Calculated properties

Compound & Symmetry & Case & Functional & Remark & Result \\
\hline
MgZnO₂ (Pmc2₁) with 12.5% Mo substitution for Mg (2.6×10²¹ cm⁻³) & - & ordered alloy, periodic array of neutral dopants, at the undoped r2SCAN lattice, site symmetry 1, no spin-orbit coupling & LAK on r2SCAN geometries & not checked against measurements; the host is distorted throughout the cell; another form is close in energy, and other methods may prefer it & change in VBM energy due to doping, with the host atom cores as reference -0.080 eV; unfolded spectral weight of the valence band maximum 70 %; fraction of the valence band edge state on molybdenum 0.5 %; energy of the minority-spin valence band edge relative to the majority-spin edge 0.021 eV \\
trigonal Nb₂N (diniobium nitride) & P3̄1m & carbon interstitial (Cᵢ), other low-energy geometry: C_N with the ejected host N off-lattice, C–Nb coordination number 6, C offset 0.03 Å from the nearest ideal N site & DFT (r2SCAN) & not checked against measurements; the lowest interstitial has a host atom off its site, which may take a high barrier to reach & energy relative to r2SCAN's most stable site (C next to 6 Nb, host N displaced off the lattice sites), without zero-point energy 0.08 eV \\
monoclinic HfO₂(1̄11) hydroxylated to 2.3 terminal OH/nm² and 2.3 bridging OH/nm² & - & reaction O-H* + Si2H6 → O-SiH3* + SiH4 (first ligand exchange), cell area 1.31 nm² & transition-state theory on RPBE//r2SCAN+rVV10 & r2SCAN+rVV10 missed its lab check on barriers; this method's largest rise lies between other states & common logarithm of the reaction rate in s⁻¹ per open site under 1 Torr of reactant gas at 100 °C -15.6; common logarithm of the reaction rate in s⁻¹ per open site under 1 Torr of reactant gas at 200 °C -12.2; common logarithm of the reaction rate in s⁻¹ per open site under 1 Torr of reactant gas at 300 °C -9.9; common logarithm of the reaction rate in s⁻¹ per open site under 1 Torr of reactant gas at 400 °C -8.3 \\
oxygen vacancy (V_O) close to the interface of arsenic-terminated GaAs(001) with Al₂O₃ & - & 5.9 Å into the amorphous Al₂O₃ from interface 1, the upper (001) face of GaAs terminated in arsenic, at a site bonded to 3 aluminum atoms & HISS & one site in one model; shallow levels aren't counted & stable charge from the valence band maximum to the conduction band minimum of GaAs 0.00 e \\
rock-salt lead selenide & Fm3̄m & nitrogen dopant on a selenium site (N_Se) & HSE06 + a hydrogenic model with r2SCAN's band mass & spin-orbit coupling matters here, and is left out; this method missed its lab check & acceptor level (0/-1) above Ev 0.00 eV; acceptor level (0/-1) below Ec 0.72 eV \\
gas-phase dissociation BMe3(SMe2) → BMe2(SMe2) + CH3 & - & - & r2SCAN-D4//ωB97X-D3(BJ) & not checked against measurements & BDE(0 K) 3.35 eV \\
cubic C (carbon) & Fd3̄m & brittle cleavage on a (111) plane containing an interstitial hydrogen layer, 9.12 H atoms/nm² (1 per 2 primitive surface cells), charge-neutral supercell, cleaved between atomic layers 1.54 Å apart, H on the relaxed cleavage surface & DFT (r2SCAN) & - & Bader charge on H 0.02 e; shortest hydrogen-carbon distance 1.097 Å; z(H) − z(topmost host atom) 1.10 Å; magnetic moment on the H atom 0.00 Bohr magnetons \\
Ge(110) covered by 1 ML H (one per top Ge atom) & - & etch step Cl2(g) → Cl (on a further H) + Cl (on the site's own Ge and its neighbour Ge), with the surface's Ge-Ge (the named bond) and Ge-Ge and Ge-H parted, which frees HCl (the first reaction of Cl2 near the Ge-Ge back bond of (*Ge)(*GeH)GeCl2; once the site has reacted with 1 HCl), 1.36 nm² supercell & transition-state theory on r2SCAN+rVV10 & this method missed its lab check on barriers; a lower path may exist; another bond may react more easily & log10 of the gas-surface reaction rate per open site in s⁻¹ at 1 Torr and 25 °C, gas phase as the initial state 1.8; log10 of the gas-surface reaction rate per open site in s⁻¹ at 1 Torr and 250 °C, gas phase as the initial state 2.2; log10 of the gas-surface reaction rate per open site in s⁻¹ at 1 Torr and 600 °C, gas phase as the initial state 2.5; lg(k/s⁻¹) at 25 °C, reactant already adsorbed 7.3; lg(k/s⁻¹) at 250 °C, reactant already adsorbed 9.5; lg(k/s⁻¹) at 600 °C, reactant already adsorbed 10.6 \\
parallel-plate capacitor of wurtzite-type Al₀.₆₇Sc₀.₃₃N(0001) with both Mo(110) plates grounded & - & 8 cation planes thick, ordered alloy with zigzag chains of the rarer cation, bcc Mo strained to fit the film, abrupt single-domain model, with Ta in place of the metal of the electrode's first plane at its top interface, polarized away from the top interface & TASK on r2SCAN+rVV10 geometries & not checked against measurements & modification-induced shift of the top electron barrier height relative to the unmodified interface -0.36 eV \\
hexagonal MoP (molybdenum phosphide) & P6̄m2 & Mnᵢ diffusion & PBEsol on r2SCAN geometries & - & local magnetic moment on Mn in the most stable configuration 0.54 Bohr magnetons \\
H interstitial near the Si(001) interface with SiO₂ & - & 0.4 Å deep in the amorphous SiO₂ measured from interface #1, number of bonds: 1 to O for charge +1 e, 1 to Si for charge -1 e & TASK & one site in one model; its rebonding leaves an atom further out short of a bond; the same calculation in HSE06 missed its lab check & U_eff = E(q+1) + E(q−1) − 2E(q) at q = 0 0.08 eV \\
cluster of 3 Mg atoms on Si(111) with each top Si atom bonded to one CH₃ & - & energetically best arrangement flat on the substrate & r2SCAN+rVV10 & - & minimum Mg-Mg interatomic distance in the cluster 3.23 Å; nearest-neighbour distance to surface H 3.36 Å; net Bader charge of the cluster 0.12 e; net spin magnetization of the cluster by Hirshfeld partitioning 0.0 Bohr magnetons; cluster adhesion energy referenced to the unrelaxed gas-phase cluster in its supported shape (positive means bound) 0.39 eV \\
reaction Ti(N(CH3)2)2Cl2* → Ti(N(CH3)2)2Cl* + Cl* on Al-terminated Al3Ti(110) precovered with 8.6 C per nm² & - & supercell area of 1.4 nm² & optB88-vdW//rev-vdW-DF2 & the same calculation in rev-vdW-DF2 missed its lab check on clean surfaces' barriers; the layer has a lower arrangement that the search missed; the barrier may be too high, as the path starts above the reactants' lowest state; the surface itself rearranges; counts from the reactant's rearranged layer; may include a further rebuilding of the surface; the barrier may be too low, as DFT didn't follow the whole path & saddle-point energy with respect to the gaseous reactant -3.15 eV; ETS(covered) − ETS(clean), both relative to the gas phase -1.43 eV \\
hydroxylated α-cristobalite SiO₂(101) surface (4.9 ≡Si–OH per nm²) with HCl added at 4.9 per nm² & - & one impact of a neutral 25 eV Ar atom, normal incidence, aimed 0.1 Å from the highest Si atom, on a line passing 1.42 Å from Cl 2.3 Å above the top and 0.07 Å from H 0.8 Å above the top, slab at 0 K & r2SCAN molecular dynamics & not checked against measurements; the total energy wasn't well conserved; one trajectory, not a mean & exit energy of the reflected Ar 0.46 eV; E_out/Ein for reflected Ar 1.8 %; kinetic energy of the HCl (loose before the impact) ejected from the front (the lower of its 2 distinct values) 1.90 eV; kinetic energy of the HCl (loose before the impact) ejected from the front (the higher of its 2 distinct values) 1.93 eV; rotational and vibrational kinetic energy of the HCl (loose before the impact) ejected from the front (as it comes clear, the lower of its 2 distinct values) 0.02 eV; rotational and vibrational kinetic energy of the HCl (loose before the impact) ejected from the front (as it comes clear, the higher of its 2 distinct values) 0.19 eV \\
outward diffusion of N at the Si-terminated NiSi2(111) surface & - & the most weakly bound atom of an adsorbed layer of 5.9 N atoms/nm² (3 per cell), with the others left on the surface, from its most stable site 2.58 to 5.16 Å deep to that up to 2.58 Å deep & RPBE on rescaled rev-vdW-DF2 geometries & not checked against measurements; the layer reconstructs the surface, and other reconstructions may be lower; a whole plane shifted sideways, so it may depend on the slab's size; not the effective barrier, as the route passes a lower minimum that would trap the atom & saddle-point energy relative to the initial site, ZPE not included 0.39 eV \\
hexagonal SiC (silicon carbide) & P6₃mc & polytype 6H, tensile axis [101̄0], other σij = 0 & DFT (PBEsol) & not checked against measurements & critical engineering strain εc at peak tensile stress 17.5 % \\